{"compound": "Nb5B6", "space_group": "Cmmm", "system": "top-surface normal (010), J ∥ [100], single crystal, p = 0, b > a setting", "method": "r²SCAN + a Boltzmann size-effect model", "remark": "not checked against measurements; its bulk resistivity comes from a calculation that missed its lab check", "electrical resistivity at T = 295 K for a square cross-section interconnect line with 5 nm width [μΩ-cm]": 31.8, "electrical resistivity at T = 295 K for a square cross-section interconnect line with 10 nm width [μΩ-cm]": 21.2, "electrical resistivity at T = 295 K for a square cross-section interconnect line with 20 nm width [μΩ-cm]": 15.8}
{"compound": "loss of one H atom from adsorbed CHCHCHCHCCH to the Ir(100) surface, leaving CHCHCCHCCH* and H*", "method": "optB88-vdW//rev-vdW-DF2", "remark": "the same calculation in rev-vdW-DF2 missed its lab check", "ETS − EIS, with the adsorbed reactant as initial state [eV]": 0.78}
{"compound": "beta-gallium(III) oxide", "space_group": "C2/m", "system": "zirconium–lithium complex (Zr(Ga)–Li(Ga)), charge-state-specific ground-state geometry", "method": "HSE06", "remark": "not checked against measurements", "lowest principal value of the force dipole tensor at defect charge q = -1, Fermi level at the top of the valence band (positive when it dilates the crystal) [eV]": 11.7, "second-largest principal value of the elastic dipole tensor Pij at q = -1 with the Fermi level at the valence band edge (positive sign for expansion) [eV]": 12.1, "maximum eigenvalue of the elastic dipole tensor Pij for q = -1 and EF = E_VBM (positive = expansive) [eV]": 13.8}
{"compound": "silanol-terminated SiO2(101) in the α-cristobalite structure, αOH = 4.9 OH/nm² (single silanols only)", "system": "reaction O-VOCl2* + NH3 → O-VOCl(NH2)* + HCl (co-reactant's ligand exchange; following O-H* + VOCl3 → O-VOCl2* + HCl; the grafted V is bonded to one O of the surface), 1.63 nm² surface cell", "method": "r²SCAN+rVV10", "remark": "this method missed its lab check on barriers", "activation energy from the adsorbed state [eV]": 1.17, "apparent barrier referenced to separated reactants [eV]": 0.24, "barrier for the back reaction of the adsorbed products [eV]": 0.18, "overall activation energy, largest rise from any state to a later one, with desorption included [eV]": 1.51}
{"compound": "sublimation Ti2(C8H14NO2)2(OiPr)6(s) → Ti2(C8H14NO2)2(OiPr)6(g) (C8H14NO2 has SMILES COCCN=C(C)C=C(C)[O-])", "system": "molecular solid, space group P-1, 1 formula unit in the primitive cell, assumed isostructural with the zirconium analog", "method": "rev-vdW-DF2", "remark": "this method missed its lab check on differences between like compounds", "zero-point energy difference (gas − solid) [kJ/mol]": -4.1}
{"compound": "cleavage of SiH2I2* into SiHI2* and H* on CsCl-structured RuSi(110) with Ru/Si termination and 5.1 preadsorbed I per nm²", "system": "surface cell area 0.97 nm²", "method": "r²SCAN+rVV10//rev-vdW-DF2", "remark": "the same calculation in rev-vdW-DF2 missed its lab check on clean surfaces' barriers", "ETS − EIS, with the adsorbed reactant as initial state [eV]": 0.60, "apparent activation barrier, referenced to the gas-phase reactant [eV]": 0.02}
{"compound": "Ge(100)-(2×1), with one OH and one H on each dimer, and every OH on the same side of the row", "system": "band of the N-C stretch of CH3 bonded to N (mixed with the N-C stretch of CH2 bonded to C and N; the higher in wavenumber of 2 such; 3 modes per cell) at the reacting site after the step O-H* + Hf(NEtMe)4 → O-Hf(NEtMe)3* + HNEtMe, 1.3 nm² cell", "method": "PBEsol", "remark": "not checked against measurements; the product may have lower forms; rough, from few k-points", "sum of the two in-plane components of the infrared intensity per cell [km/mol]": 140}
{"compound": "InGaZnO4 (amorphous, quench rate = 270 K/ps)", "system": "O atom (of a hydroxyl; neighbours Zn at 2.04 Å (which has 5 O), In at 2.22 Å (6 O); H at 0.972 Å; 0.97 Å from the defect) at interstitial H (charge +1; as a hydroxyl; nearest metals Zn at 2.5 Å, Ga at 2.6 Å, In at 2.6 Å, Zn at 2.9 Å and In at 3.1 Å)", "method": "r²SCAN with half a core hole", "remark": "such values missed their lab check; a learned potential made the glass", "O K-edge absorption onset shift relative to the same atom without the defect [eV]": 1.47, "ΔE_centroid (O K-edge XAS, relative to the same atom without the defect) [eV]": 1.29}
{"compound": "regular Ge-Ge bond with an added F atom near the GeO2/Ge(001) interface", "system": "1.1 Å deep in Ge, measured from interface 1", "method": "HISS", "remark": "one site in one model; shallow levels aren't counted", "ground-state charge state in the p-type limit (EF at the Ge VBM) [e]": 1, "equilibrium defect charge for the Fermi level at EC of Ge [e]": -1}
{"compound": "short-circuited Ru(0001)/wurtzite Al0.86B0.14N(0001)/Ru(0001) capacitor", "system": "8 cation planes across the film, ordered cation sublattice with zigzag chains of the minority species, film's in-plane lattice imposed on hcp Ru, no domain walls", "method": "r²SCAN+rVV10", "remark": "not checked against measurements; an interface reacted", "zero-field out-of-plane polarisation of the structure at the film centre, referenced to the layered hexagonal structure [μC/cm2]": 140.2, "electric flux density at the center of the film [μC/cm2]": 141.8, "out-of-plane lattice strain in the center of the film relative to bulk under the same in-plane strain [%]": 0.2}
{"compound": "crystal of (tBuC5H4)2WH2", "system": "P-1 molecular solid, 2 f.u. in each primitive cell, hypothetical packing borrowed from the analogous molybdenum compound", "method": "rev-vdW-DF2", "remark": "this method missed its lab check on differences between like compounds; this functional's sublimation energies depend on the pseudopotentials", "Δ_subH at 298 K [kJ/mol]": 116.9}
{"compound": "gas-phase dissociative electron attachment e⁻ + MgCp(NEt2) → MgCp⁻ + NEt2", "method": "PBE0-D3(BJ)//ωB97X-D3(BJ)", "remark": "not checked against measurements", "thermodynamic threshold energy at 0 K [eV]": 1.93}
{"compound": "single Rh atom adsorbed at an A-type, square-microfaceted step of Pd(111)", "method": "transition-state theory on r²SCAN+rVV10 with PBEsol's prefactor", "remark": "this method missed its lab check on barriers; the adatom is metastable, as it's lower once it enters or rearranges the surface; the slab's magnetism may be an artefact", "hopping rate per path for step descent at 25 °C [s⁻¹]": 38, "hopping rate per path for step descent at 100 °C [s⁻¹]": 5500, "hopping rate per path for step descent at 250 °C [s⁻¹]": 1.6e+06, "hopping rate per path for step descent at 400 °C [s⁻¹]": 3.8e+07}
{"compound": "sapphire (aluminum oxide)", "system": "indium replacing aluminum, total spin moment of 1 μB in the +1 charge state and 0 μB in the 0 charge state", "method": "r²SCAN", "remark": "one charge would lose its carrier to a band; depends on the cell's size; this method missed its lab check", "transition level ε(+/0) measured from the VBM [eV]": -0.10, "transition level ε(+/0) measured down from the CBM [eV]": 7.25}
{"compound": "monoclinic hafnia", "system": "tungsten interstitial, total spin moment of 1 μB in the +3 charge state and 0 μB in the +2 charge state", "method": "DD-r²SCAN", "remark": "such values missed their lab check", "vertical photoluminescence energy for electron capture at charge +3 [eV]": 2.02, "optical ionization energy (vertical) for electron detrapping from charge +2 [eV]": 3.80}
{"compound": "[Ce(H2O)8]3+ + C2H6O2 = [Ce(C2H6O2)(H2O)6]3+ + 2 H2O (aqueous)", "system": "ligand, in any protonation state: ethylene glycol", "method": "PBE0-D3(BJ)/SMD//B3LYP-D4 with 12 explicit outer waters", "remark": "the same calculation in ωB97M-V/SMD missed its lab check; the method's mean absolute error on like measurements is 3.3 log units", "base-10 logarithm of the binding constant K at 25 °C": 3.6}
{"compound": "gas-phase reaction Ta(NH2)2F3 + NH3 → Ta(NH2)3F2 + HF", "method": "transition-state theory with Eckart tunneling on ωB97M-V//ωB97X-D3(BJ)", "remark": "this method missed its lab check on rates", "log₁₀ reaction probability per collision (100 °C, high-pressure limit)": -13.6, "log₁₀ reaction probability per collision (200 °C, high-pressure limit)": -11.7, "log₁₀ reaction probability per collision (300 °C, high-pressure limit)": -10.5, "log₁₀ reaction probability per collision (400 °C, high-pressure limit)": -9.6}
{"compound": "C at the coincidence interface of Ir(111) with N-terminated TiN(111)", "system": "one solute atom per 1.02 nm², matched at 16:13 surface cells, rotated by 13.9°, TiN strained by 0.8% and 0.8%", "method": "r²SCAN", "remark": "this method missed its lab check; an idealized interface, with no sites tried inside the TiN", "effect of solute on work of separation, per solute atom, Rice-Wang (positive = cohesion-enhancing, negative = embrittling), Ir-side fracture surface carrying the solute [eV]": -0.52, "areal change in interface separation energy caused by the solute, solute left on the Ir surface [J/m²]": -0.08}
{"compound": "bare, unpassivated (101) surface of the anatase polymorph of TiO2", "system": "surface Ti atom (bonded to 5 O and H; 0.8 Å below the adsorbate-free surface's top heavy atom) beside intact adsorbed SiH3(NiPr2), surface coverage 0.86 nm⁻²", "method": "r²SCAN ΔSCF on r²SCAN+rVV10 geometries", "remark": "its lab check passed, but had no case like this; less sure, as electrons probably drifted into a level that the hole pulls down; less sure for a transition metal in a compound", "Ti 2p3/2 CLS relative to the substrate component [eV]": -0.21, "core-hole screening contribution to the Ti 2p3/2 BE shift relative to the substrate signal [eV]": 0.11}
{"compound": "the reaction Cu(hfac)(cod)* → Cu(cod)* + hfac* on Al-terminated θ-CuAl2(001) precovered with 3.8 C2H5 per nm²", "system": "1.83 nm² cell, cod: 1,5-cyclooctadiene, hfac: hexafluoroacetylacetonate", "method": "harmonic transition-state theory on RPBE//rev-vdW-DF2", "remark": "the layer rearranges into a higher form than its reference, and a lower one may exist; an adsorbed state may be short-lived; it may split as it lands; may be too fast, as any rise to the separated fragments isn't counted; the reactant is unbound in this method, so this means little", "log10 of the forward rate constant in s⁻¹ at 200 °C": 12.9, "log10 of the forward rate constant in s⁻¹ at 300 °C": 12.9, "log10 of the forward rate constant in s⁻¹ at 400 °C": 12.9}
{"compound": "ordered ZnSe0.25S0.75", "space_group": "P-43m", "system": "rhenium replacing zinc, chemically ordered alloy", "method": "r²SCAN with HSE06 band edges", "remark": "spin-orbit coupling matters here, and is left out; less sure for a partly filled d or f shell; the host's gap may be too narrow", "transition level ε(2+/+) measured from the VBM [eV]": 0.76, "transition level ε(2+/+) measured down from the CBM [eV]": 2.28, "transition level ε(+/0) measured from the VBM [eV]": 2.01, "transition level ε(+/0) measured down from the CBM [eV]": 1.02, "transition level ε(0/-) measured from the VBM [eV]": 2.83, "transition level ε(0/-) measured down from the CBM [eV]": 0.20}
{"compound": "Si(100)-(2×1):F with F–Si–Si–F dimers", "system": "Zr atom (bonded to 4 Cl, and to 2 F of the surface) of intact adsorbed ZrCl4, surface coverage 0.85 nm⁻²", "method": "HSE06 ΔSCF on r²SCAN+rVV10 geometries", "remark": "not checked against measurements; at best metastable, as a reacted form is lower; less sure, as electrons probably drifted into a level that the hole pulls down; less sure for a transition metal in a compound", "shift in Zr 3d5/2 core ionisation energy relative to zirconium attached to 4 Cl in ZrCl4 gas [eV]": -0.94}
{"compound": "amorphous In-Zn mixed oxide with a molar In-to-Zn ratio of 2:1", "system": "In atom (bonded to 5 O; 3.77 Å from the defect) at an O vacancy holding two H (charge 0; as two H on metals; the missing O was bonded to 2 In and 2 Zn; nearest metals Zn at 2.1 Å, In at 2.3 Å, In at 2.5 Å, In at 3.0 Å and Zn at 3.3 Å)", "method": "LAK on r²SCAN geometries", "remark": "such values missed their lab check, which had only other elements; a learned potential made the glass; includes a lasting rearrangement of the glass", "¹¹⁵In C_Q [MHz]": -289}
{"compound": "cubic yttria", "space_group": "Ia-3", "system": "nitrogen–nitrogen complex (N(O)–N(O)), charge-state-specific ground-state geometry", "method": "HSE06", "remark": "depends on the cell's size; an unsure charge correction; not checked against measurements", "relaxation volume ΔV_rel of the +4 charge state, Fermi energy at the valence band edge [Å³]": 15.7, "relaxation volume for q = +4, EF at the CBM [Å³]": 34.3}
{"compound": "CuAu-type In0.5Ga0.5As", "system": "hydrogen–silicon complex (H(i)–Si(In)), In and Ga in alternate (001) planes (the real alloy is mostly random), charge 0, atom: Si with 1 H at 1.52 Å and 4 As at 2.39 to 2.91 Å, part of the defect", "method": "HSE06 ΔSCF on r²SCAN geometries", "remark": "such values missed their lab check; one k-point can split like atoms by about 0.3 eV; the frozen core may make Si's shifts 10 to 20% too large", "ΔEB(Si 2p) relative to Si_Ga (q = +1) [eV]": -0.77}
{"compound": "Ti5Si3 (pentatitanium trisilicide)", "space_group": "P6_3/mcm", "system": "(0001) slab, Mn5Si3-type structure, 15.3 Å slab, relaxed in the 1×1 cell, cut between atomic planes 1.28 Å apart, with Ti outermost on one side and Ti and Si on the other, on the side cut with Ti outermost, for the Si atom 1.21 Å below the outermost atom", "method": "r²SCAN", "remark": "r2SCAN probably overstates the clean faces' magnetism", "outward displacement from the ideal bulk position [Å]": 0.07, "in-plane displacement from the bulk position [Å]": 0.01, "Bader effective charge Q [e]": -1.94, "shortest Si-Ti interatomic distance [Å]": 2.565, "on-site magnetic moment m [μB]": 0.06}
{"compound": "gas-phase dissociation S(NHMe)(NEtMe) → S(NEtMe) + NHMe", "method": "PBE0-D3(BJ)//ωB97X-D3(BJ)", "remark": "not checked against measurements", "bond dissociation energy (BDE) at 0 K [eV]": 2.16}
{"compound": "H interstitial near the m-ZrO2(001)/a-SiO2 interface", "system": "site in a-SiO2 at 1.5 Å from interface no. 1, bound to 1 O in the +1 state and to 1 Si in the -1 state", "method": "TASK", "remark": "one site in one model; includes a wider rearrangement of the stack; not converged with the cell's size; its depth differs with its charge; the same calculation in HSE06 missed its lab check", "CTL (+1/-1) relative to the m-ZrO2 VBM [eV]": 3.86}
{"compound": "amorphous oxide with a metal composition of In:Ga:Zn = 2:1:3", "system": "Zn atom (bonded to 4 O; 3.90 Å from the defect) at two interstitial H from a split H2 (charge 0; as one H on metal and a hydroxyl; the metals nearest to either H are Zn at 1.7 Å, Zn at 1.8 Å, Zn at 2.2 Å, In at 2.6 Å and In at 2.8 Å)", "method": "HSE06 on r²SCAN geometries", "remark": "such values missed their lab check; a learned potential made the glass", "⁶⁷Zn NMR quadrupolar coupling parameter C_Q [MHz]": 24.6}
{"compound": "β-phase Si3N4 (0001) surface functionalized with NH2 at 6.0 groups/nm² and NH at 6.0 groups/nm²", "system": "etch step (*N)2SiF2 + HCl(g) + NH3(g) → (*N)SiClF2 + *NH + NH3(g) (HCl breaking the Si-N back bond, with NH3 as the proton's relay; once the site has reacted with 1 HF; the site also has a dative bond to *NH2), 1.50 nm² surface cell", "method": "r²SCAN+rVV10", "remark": "this method missed its lab check on barriers; a higher saddle may lie on the way; other bonds change too; the saddle covers only a later part of the step", "activation energy from the adsorbed state [eV]": 2.82, "ΔE‡ measured from the separated reactants [eV]": 1.11}
{"compound": "the gas-phase ligand exchange RhHF5 + BH3 → RhH2F4 + BH2F", "method": "ωB97X-D3(BJ)", "remark": "a species has a lower, rearranged form; a species is a high-lying quartet, not what would really form", "r(Rh–H) for the bond formed in the first product [Å]": 1.51, "Mayer bond order of the first product's new rhodium–hydrogen bond": 0.87, "Rh Hirshfeld charge (first product) [e]": 0.77}
{"compound": "F adatom on Co/Si-terminated CoSi2(110)", "method": "r²SCAN+rVV10//rev-vdW-DF2", "remark": "the same calculation in rev-vdW-DF2 missed its lab check on binding energies", "harmonic Gibbs free energy of adsorption at 10 Pa and 200 °C [eV]": -3.97, "harmonic Gibbs free energy of adsorption at 10 Pa and 300 °C [eV]": -3.76, "harmonic Gibbs free energy of adsorption at 10 Pa and 400 °C [eV]": -3.55}